Calculated properties

zincblende BP (110) surface (F-43m, no. 216), 7.9 Å thick film; SCAN (remark: doubtful: it includes the strain energy of another functional's geometry); surface energy 2.20 J/m2
chalcopyrite GaCuSe2 (110) surface, 5.9 Å thick film; MACE-MPA-0 (machine-learned potential); surface energy 0.30 J/m2